DFT results

We ran PET-OMat-S (machine-learned potential) on Cu$_2$Ni$_3$Co (space group P$\bar{3}$m1) and found that its volume is 11 Å³/atom.
We ran GGA-PBEsol on SnMg$_4$SiO$_8$ (space group P3m1) and found that its volume is 11 Å³/atom.
When PdCu8 (space group I4/mmm) (+2.4% uniaxial strain along [001]) is calculated with GFN1-xTB (tight binding), the volume is 14 Å³/atom.
When LiSbO$_2$ (space group P2$_1$/m) is calculated with MACE-MPA-0+D3(BJ) (machine-learned potential) (remark: doubtful: it relaxed to a cell whose proportions differ from the given one's by over 8%), the volume is 14 Å³/atom.
We ran r²SCAN on Li$_2$SOH$_2$ (space group Pm) and found that its volume is 12 Å³/atom.
When Al$_7$InN$_2$P$_6$ (space group Pmm2) (+1.2% uniaxial strain along [010]) is calculated with GGA-PBEsol, the volume is 18 Å³/atom.
We ran PET-MAD-S 1.6 (machine-learned potential) on Al$_2$CuMo (space group P4/mmm) (-1.2% biaxial strain in the (100) plane) and found that its volume is 14 Å³/atom.
We ran HISS on Pb2CdSnTe4 (space group R-3m) and found that its volume is 32 Å³/atom.
When SnFe$_{10}$Si (space group C2/m) is calculated with SevenNet-l3i5 (machine-learned potential), the volume is 12 Å³/atom.
When CoSi4O10 (space group P4/ncc) is calculated with BEEF-vdW, the volume is 14 Å³/atom.
When V$_3$CuO$_8$ (space group C2/m) (-1% biaxial strain in the (010) plane) is calculated with GGA-PBEsol (remark: doubtful), the volume is 12 Å³/atom.
When Ti10B5CSi4 (space group Pm) (+0.5% uniaxial strain along [100]) is calculated with PET-MAD-S 1.6 (machine-learned potential), the volume is 13 Å³/atom.
We ran MACE-MPA-0 (machine-learned potential) on Ni$_4$ZrHf (space group P$\bar{3}$m1) and found that its volume is 14 Å³/atom.
When W5AlN6 (space group P3m1) is calculated with r²SCAN, the volume is 11 Å³/atom.
We ran GGA-PBEsol on ZrZnF$_6$ (space group P$\bar{3}$1c) and found that its volume is 14 Å³/atom.
When Zn$_2$OCl$_2$ (space group Fddd) (+0.5% uniaxial strain along [001]) is calculated with r²SCAN, the volume is 17 Å³/atom.